Simulation summary

## orthorhombic (Pca2_1) Hf0.5Zr0.5O2(001) ferroelectric capacitor with W(110) electrodes at zero bias, 8 cation planes thick, ordered alloy, bcc W strained to fit the film, abrupt single-domain model, polarization counted from cubic fluorite, polarized from bottom to top, with one added O atom in the bottom electrode, one per 79 Å², neutral cell
r²SCAN+rVV10 results
remark: not checked against measurements; the added atom left the layer that it was put in
formation energy of the inserted oxygen atom relative to O2 at 0 K, uncorrected: -0.94 eV
Bader electron transfer ΔN (defect → bottom-electrode atoms): -1.05
excess Bader electron count due to the defect, summed over the top electrode's own atoms: -0.07
Bader charge of the added O: -1.14 e
depth of the added O past the electrode's first metal plane: 0.44 Å